Simulation summary

crystal	symmetry	system	theory	remark	result
dried a-SiO2 slab with a free OH coverage of 1.4 nm⁻² and strained Si exposed at the surface	-	C atom (bonded to 3 H and O) of intact adsorbed MeOH, coverage = 0.69/nm2	r²SCAN ΔSCF on r²SCAN+rVV10 geometries	not checked against measurements; one small patch, and a learned potential made the glass; the surface is metastable, as it has a lower form	C 1s XPS chemical shift from C bound to 3 H and one O in gaseous methanol 1.25 eV; initial-state part of the C 1s shift (relative to C bonded to 3 H and O in gaseous MeOH) 2.21 eV; final-state (screening) part of the C 1s shift (relative to C bonded to 3 H and O in gaseous MeOH) -0.96 eV
hydroxylated α-Al2O3 (0001) facet with bridge-bonded OH at a surface concentration of 15.3/nm²	-	C atom (in C10H24MoN3; bonded to 3 H and N; one of 2 alike) of the adsorbed product of the step O-H* + Mo(NtBu)2(NMe2)2 → O-Mo(NtBu)2(NMe2)* + HNMe2, coverage = 0.73/nm2	r²SCAN ΔSCF on r²SCAN+rVV10 geometries	not checked against measurements; the product may have lower forms	core-level C 1s binding-energy shift (relative to C bonded to 3 H and N in gaseous Mo(NtBu)2(NMe2)2) -0.47 eV; initial-state part of the C 1s shift (relative to C bonded to 3 H and N in gaseous Mo(NtBu)2(NMe2)2) 0.27 eV; final-state (screening) part of the C 1s shift (relative to C bonded to 3 H and N in gaseous Mo(NtBu)2(NMe2)2) -0.74 eV
bare W(110)	-	C atom (in C2H4O; bonded to 3 H and C, and to W of the surface) of reacted acetic acid (split into C2H4O (on W) and O (on W)), coverage 0.88 per nm²	PBEsol ΔSCF on r²SCAN+rVV10 geometries	not checked against measurements; other products may be lower	C 1s core-level shift relative to C bonded to 3 H and one C in gas-phase AcOH after adding the work function of the adsorbate-free surface -1.77 eV
clean Rh(111) surface	-	C atom (bonded to 3 H and N; one of 9 alike) of intact adsorbed Ta(NMe2)5, coverage = 1.01/nm2	PBEsol ΔSCF on r²SCAN+rVV10 geometries	not checked against measurements; at best metastable, as a reacted form is lower; the hole is probably overscreened in this small cell; a charge-transfer final state, so the main line may lie higher	shift in carbon 1s binding energy from that of carbon bonded to 3 H and N in gaseous pentakis(dimethylamino)tantalum, after addition of the adsorbate-free surface's work function 0.30 eV
ordered Hf0.5Zr0.5O2	#7	N on the O site paired with C on the O site (NO–CO), polar orthorhombic phase, Hf and Zr in alternate (001) planes, charge -1, on the O site with 2 Hf at 2.12 to 2.24 Å and 2 Zr at 2.15 to 2.26 Å and the O site with 2 Zr at 2.04 to 2.16 Å and 1 Hf at 2.13 Å, atom: C with 1 N at 1.52 Å, 4 Zr at 2.21 to 2.88 Å and 2 Hf at 2.31 to 2.90 Å, part of the defect	HSE06 ΔSCF on r²SCAN geometries	such values missed their lab check	C 1s BE shift referenced to the carbon-on-oxygen defect with charge -2 2.39 eV
bare Mo(110)	-	C atom (bonded to 2 H and C, and to 3 Mo of the surface) of intact adsorbed (2,4-dimethylpentadienyl)(ethylcyclopentadienyl)ruthenium, coverage 0.89 per nm²	r²SCAN ΔSCF on r²SCAN+rVV10 geometries	not checked against measurements; partly dissociated, with a bond stretched by over 18%	core-level C 1s binding-energy shift (relative to C bonded to 2 H, C and Ru in gaseous Ru(EtCp)(dmpd), after adding the adsorbate-free surface's work function) -0.02 eV; initial-state part of the C 1s shift (relative to C bonded to 2 H, C and Ru in gaseous Ru(EtCp)(dmpd), after adding the adsorbate-free surface's work function) 2.36 eV; final-state (screening) part of the C 1s shift (relative to C bonded to 2 H, C and Ru in gaseous Ru(EtCp)(dmpd), after adding the adsorbate-free surface's work function) -2.38 eV
Ir(111), with a quarter layer of O in fcc hollows (2×2)	-	C atom (bonded to H, 2 C and Zr; one of 5 alike) of intact adsorbed ZrCp(NMe2)3, coverage 0.98 per nm²	RPBE ΔSCF on r²SCAN+rVV10 geometries	not checked against measurements	core-level C 1s binding-energy shift (relative to C bonded to H, 2 C and Zr in gaseous ZrCp(NMe2)3, after adding the adsorbate-free surface's work function) 0.19 eV
amorphous Si3N4 slab terminated by NH2 (4.3 nm⁻²) and NH (4.3 nm⁻²)	-	C atom (bonded to 3 H and N; one of 8 alike) of intact adsorbed Sn(NMe2)4, coverage = 0.86/nm2	HSE06 ΔSCF on r²SCAN+rVV10 geometries	not checked against measurements; one small patch, and a learned potential made the glass; the surface is metastable, as it has a lower form; partly dissociated, with a bond stretched by over 18%; a bond of the surface opens	C 1s binding energy shift with respect to C bound to 3 H and one N in gas-phase TDMASn -0.85 eV
(2×2)-O/Ru(0001) (0.25 ML, hcp hollow)	-	C atom (bonded to H, C and N, and to Ru of the surface; one of 2 alike) of intact adsorbed 1,3-dimethylimidazol-2-ylidene, coverage = 0.99/nm2	PBEsol ΔSCF on r²SCAN+rVV10 geometries	not checked against measurements; a bond of the surface opens	core-level C 1s binding-energy shift (relative to C bonded to H, C and N in gaseous IMe, after adding the adsorbate-free surface's work function) -0.10 eV
bare Pt(111)	-	C atom (in C2H6N; bonded to 3 H and N; one of 2 alike) of the adsorbed product of the step SiMe3(NMe2) → SiMe3* + NMe2*, coverage 0.94 per nm²	PBEsol ΔSCF on r²SCAN+rVV10 geometries	not checked against measurements; the program warned about the relaxation's electronic state; the product may have lower forms	C 1s core-electron binding energy shift (ΔCEBE) from C with 3 H and one N as bonded neighbours in an isolated DMATMS molecule, adsorbate-free work function added -0.56 eV
hydroxylated anatase TiO2(001), with 4.7 terminal OH per nm²	-	C atom (in C3H9Si; bonded to 3 H and Si; one of 3 alike) of the adsorbed product of the step O-H* + SiMe3(NMe2) → O-SiMe3* + HNMe2, coverage 0.78 per nm²	HSE06 ΔSCF on r²SCAN+rVV10 geometries	not checked against measurements; the real surface's full reconstruction is left out; the product may have lower forms	C 1s core-electron binding energy (CEBE) relative to that of C with 3 H and one Si as bonded neighbours in the free Me3SiNMe2 molecule -0.50 eV
Si-terminated bare CoSi2(111) surface (outermost trilayer Si-Co-Si)	-	C atom (bonded to 3 H and N; one of 8 alike) of intact adsorbed Ti(NMe2)4, coverage = 0.91/nm2	r²SCAN ΔSCF on r²SCAN+rVV10 geometries	not checked against measurements	C 1s binding energy shift with respect to C bound to 3 H and one N in gas-phase TDMAT (work function of the adsorbate-free surface added) -0.11 eV; initial-state part of the C 1s shift (relative to C bonded to 3 H and N in gaseous Ti(NMe2)4, after adding the adsorbate-free surface's work function) 1.96 eV; final-state (screening) part of the C 1s shift (relative to C bonded to 3 H and N in gaseous Ti(NMe2)4, after adding the adsorbate-free surface's work function) -2.07 eV